{"compound": "Y3Ag4ScS8", "space_group": "R-3m", "method": "r2SCAN+rVV10", "elastic constant C11 [GPa]": 140, "elastic constant C12 [GPa]": 57.5, "elastic constant C13 [GPa]": 54.9, "elastic constant C33 [GPa]": 88.3, "elastic constant C44 [GPa]": 6.6, "elastic constant C14 [GPa]": 0.4}